DFT results

Within HSE06, Na2LiInBrCl5 [P1] (remark: doubtful: it includes the strain energy of another functional's geometry) is found to have an enthalpy of mixing ΔH_mix from the R3 end members Na2LiInBr6 and Na2LiInCl6 of 1.780 meV per atom.